Simulation summary

- Au3Pd4Zn [I4/mmm]: r²SCAN formation energy -0.2 eV per atom
- C14H13NOS [P21]: r2SCAN+rVV10 calculated least direct gap 3.49 eV
- BaZnO2 [Pna21]: r²SCAN quadrupole coupling size (Zn) 7.51 MHz, highest NQR line (Zn) 2.25 MHz
- HfPd6Sc5 [Immm]: r²SCAN electrons per atom (filled shells, Sc 3d) 1.7, band centre from the Fermi level (filled shells, Sc 3d) -2.46 eV, electrons per atom (filled shells, Hf 5d) 2.9, band centre from the Fermi level (filled shells, Hf 5d) -2.93 eV, electrons per atom (filled shells, Pd 4d) 9.3, band centre from the Fermi level (filled shells, Pd 4d) -3.80 eV
- Ag3Br12Ca4Cs [Im-3]: r2SCAN+rVV10 nearest neighbours (Ag–Br) 2.77 Å, nearest neighbours (Ca–Br) 2.86 Å, nearest neighbours (Cs–Br) 3.84 Å
- OSb2Te2 [C2/m]: r2SCAN+rVV10 electrons per atom (filled shells, Te 5s) 1.9, band centre from the valence band top (filled shells, Te 5s) -10.89 eV, electrons per atom (filled shells, Te 5p) 4.3, band centre from the valence band top (filled shells, Te 5p) -2.30 eV
- HLi4N [I41/a]: HSE06 calculated band gap 3.0 eV
- AgCrHfS4 [Imma]: r²SCAN field gradient Vzz (Ag) -4.09 ×10²¹ V/m², field gradient's asymmetry (Ag) 0.73, field gradient Vzz (Cr) -1.06 ×10²¹ V/m², field gradient's asymmetry (Cr) 0.59, quadrupole coupling size (Cr) 3.84 MHz, highest NQR line (Cr) 2.03 MHz